{"compound": "MgCdNF", "space_group": "No. 156", "system": "+1.5% biaxial strain in the (0001) plane", "method": "DFT-PBEsol", "strain normal to the (0001) plane [%]": -1.630}
{"compound": "HfTiBN", "space_group": "No. 160", "system": "-1% biaxial strain in the (0001) plane", "method": "DFT-PBE", "strain normal to the (0001) plane [%]": 0.670}
{"compound": "Na₂HCl", "space_group": "No. 166", "system": "+1% biaxial strain in the (0001) plane", "method": "DFT-PBEsol", "strain normal to the (0001) plane [%]": -0.601}
{"compound": "ordered In₀.₅Ga₀.₅P₀.₅As₀.₅", "space_group": "No. 160", "system": "-1.5% biaxial strain in the (0001) plane", "method": "DFT (LDA)", "strain normal to the (0001) plane [%]": 0.836}
{"compound": "SiNb₂N₃", "space_group": "No. 164", "system": "-3.6% biaxial strain in the (0001) plane", "method": "DFT-PBE", "strain normal to the (0001) plane [%]": 1.703}
{"compound": "K5CuSb2", "space_group": "R-3m", "system": "+1.2% biaxial strain in the (0001) plane", "method": "DFT-PBEsol", "strain normal to the (0001) plane [%]": -0.194}
{"compound": "hexagonal GeSb₄Te₇", "space_group": "No. 164", "system": "-2.4% biaxial strain in the (0001) plane", "method": "rVV10", "strain normal to the (0001) plane [%]": 2.641}
{"compound": "Mg2ZnO3", "space_group": "P-6m2", "system": "-1% biaxial strain in the (0001) plane", "method": "DFT-r2SCAN", "strain normal to the (0001) plane [%]": 0.844}
{"compound": "CdI2-type MgI₂", "system": "-1.2% biaxial strain in the (0001) plane", "method": "PBE+D3(BJ)", "strain normal to the (0001) plane [%]": 0.650}
{"compound": "ordered Mg₀.₅Zn₀.₅O", "space_group": "No. 160", "system": "+1.5% biaxial strain in the (0001) plane", "method": "DFT-PBE", "strain normal to the (0001) plane [%]": -1.008}
{"compound": "WPb2", "space_group": "P6222", "system": "-1% biaxial strain in the (0001) plane", "method": "DFT-PBEsol", "strain normal to the (0001) plane [%]": 0.850}
{"compound": "nevskite (BiSe)", "space_group": "No. 164", "system": "-1.6% biaxial strain in the (0001) plane", "method": "PBE+D3(BJ)", "strain normal to the (0001) plane [%]": 1.985}